- a-Si3N4 surface bearing 4.3 NH2 groups and 4.3 NH groups per nm², reaction N-H* + Y(MeCp)3 → N-Y(MeCp)2* + MeCpH (Y(MeCp)3 = tris(methylcyclopentadienyl)yttrium), 1.16 nm² supercell: ωB97M-V//r²SCAN+rVV10 (remark: r2SCAN+rVV10 missed its lab check on barriers; its edge-sharing tetrahedra may be unusually reactive; one patch of a glass that a learned potential made; the reference surface relaxed to a lower form; the slab has a lower form) ΔE‡ (from the adsorbed state) 1.45 eV, transition-state energy referenced to the reactants at infinite separation -0.18 eV
- aminated monoclinic HfO2(001), with 3.8 bridging NH2 and 3.8 bridging OH per nm², reaction O-H* + MoOCl4 → O-MoOCl3* + HCl, 1.06 nm² cell: optB88-vdW//r²SCAN+rVV10 (remark: r2SCAN+rVV10 missed its lab check on barriers; a higher saddle may lie on the way; an unconfirmed saddle; the slab has a lower form) ΔE‡ (from the adsorbed state) 0.18 eV, transition-state energy referenced to the reactants at infinite separation -0.97 eV
- clean (100) surface of TiN, reaction 2 SiC4H11O3* → SiC4H12O3* + C4H9 + SiHO3* at a full inhibitor layer of butyltrihydroxysilane (bound by Si(nBu)(OH)3 → SiC4H11O3* + ½ H2; 5.6 per nm²), 1.78 nm² supercell: rev-vdW-DF2//r²SCAN+rVV10 (remark: r2SCAN+rVV10 missed its lab check on layers' densities and losses; other bonds change too) activation energy E_a 3.18 eV
- silicon (100)-(2×1) surface in which every dimer carries one NH2 group and one hydrogen atom (NH2 always on the same side of the row), reaction Si-H* + MoCl5 → Si-Cl* + MoHCl4, 1.18 nm² supercell: optB88-vdW//r²SCAN+rVV10 (remark: r2SCAN+rVV10 missed its lab check on barriers; includes a rearrangement of the surface; the adsorbed molecule has a nearly broken bond) ΔE‡ (from the adsorbed state) 1.19 eV